Calculated properties

step Ru(acac)2(CO)2* → Ru(acac)(CO)2* + acac* on an Ru(10-15) slab carrying 5.9 preadsorbed Si per nm², 1.69 nm² cell, acac: acetylacetonate by harmonic transition-state theory on rev-vdW-DF2 (remark: this method missed its lab check on clean surfaces' barriers; DFT didn't follow the whole path; may be too fast, as any rise to the separated fragments isn't counted) -> log10(k1/s⁻¹), forward step, T = 200 °C 5.3, log10(k1/s⁻¹), forward step, T = 300 °C 6.7, log10(k1/s⁻¹), forward step, T = 400 °C 7.7, base-10 logarithm of the reactive sticking coefficient at 300 °C 0.0
bond-breaking step CH3CH2I* → C2H5* + iodine adatom on molybdenum (110) with a preadsorbed N(CH3)2 density of 4.5 nm⁻², 1.12 nm² of surface per periodic cell by harmonic transition-state theory on RPBE//rev-vdW-DF2 (remark: the program warned about an electronic state; the layer rearranges into a higher form than its reference, and a lower one may exist; the barrier may be too low, as DFT didn't follow the whole path; the reactant is unbound in this method, so this means little) -> log10(k1/s⁻¹), forward step, T = 200 °C 12.9, log10(k1/s⁻¹), forward step, T = 300 °C 13.0, log10(k1/s⁻¹), forward step, T = 400 °C 13.0
dissociation of adsorbed SiI3OCH3 into adsorbed CH3O and SiI3 on Si-terminated ZrSi2(021) (lattice parameters c < a < b) by harmonic transition-state theory on RPBE//rev-vdW-DF2 (remark: the path may rise further; only an estimate, as no saddle converged; further bonds break past the saddle; the reactant is unbound in this method, so this means little) -> log10(k1/s⁻¹), forward step, T = 200 °C 8.6, log10(k1/s⁻¹), forward step, T = 300 °C 9.2, log10(k1/s⁻¹), forward step, T = 400 °C 9.6
surface reaction CH3CH2I_ads → C2H5_ads + I_ads on Rh(111) with 6.0 × 10¹⁴ cm⁻² of preadsorbed Cl, 1.01 nm² of surface per periodic cell by harmonic transition-state theory on r2SCAN+rVV10//rev-vdW-DF2 (remark: the same calculation in rev-vdW-DF2 missed its lab check on clean surfaces' barriers; the slab's lower magnetic state isn't used) -> log10(k1/s⁻¹), forward step, T = 200 °C 2.6, log10(k1/s⁻¹), forward step, T = 300 °C 4.3, log10(k1/s⁻¹), forward step, T = 400 °C 5.4, log10 of the reverse reaction rate per site in s⁻¹ at unit coverages and 300 °C -2.7